First-principles data

crystal	space group	case	theory	remark	result
Ag₂MgSiS₄	I-42m	V_Mg× center, 32 atoms per supercell	DFT (PBEsol)	doubtful: the moment doesn't fit the electron count, so bands are partly filled on this k-mesh	net spin moment of the cell 0.760 μB; largest spin moment on one atom 0.045 μB
Y₄Mg₅Sr	P4/mmm	Lu_Y center (next to 8 Mg and 6 Y), 1 in every 16 substituted	DFT (PBEsol)	-	substitution energy 0.19 eV
bismuth triselenide (Bi₂Se₃)	R-3c	Ti_Bi center, 1 in every 12 substituted	r2SCAN+rVV10	-	net spin moment of the cell 1 μB; largest spin moment on one atom 0.873 μB
GaAgMg₂Se₄	I-42m	(100) face, 8.9 Å slab	r2SCAN meta-GGA	-	ionization energy 6.09 eV
Ni₂Ti	P6₃/mmc	(10-10) face, 12.2 Å slab	DFT-LDA	-	computed band gap 0.00 eV
Ni3TeO6-type WFeMn₂O₆	-	Cuᵢ× center, 40 atoms per supercell	r2SCAN meta-GGA	-	density of states within about 0.4 eV of the Fermi level 0.217 states/eV per atom; spin polarisation near the Fermi level -90.35 %; net spin moment of the cell 15 μB; largest spin moment on one atom 4.198 μB
AgCu2GaS4	Pmn21	(110) surface, 9.7 Å film	SevenNet-0 (machine-learned potential)	-	surface energy 0.26 J/m2
Ca4Rh2Zn3	C2/m	-	DFT-LDA	-	density of states within about 0.2 eV of the Fermi level 0.512 states/eV per atom